gas-phase reaction IrCl(CO)2⁻ → Ir(CO)2 + Cl⁻ by ωB97M-V//ωB97X-D3(BJ) (remark: not checked against measurements) → ΔE of dissociation at 0 K 2.21 eV